Simulation summary

crystal  symmetry  case  method  cleaving energy [J m⁻²]
antimony trisulfide (Sb2S3)  R-3m, no. 166  two-dimensional (2D) nanosheet, 2 layers  PET-OMat-S+D3(BJ) (machine-learned potential)  0.3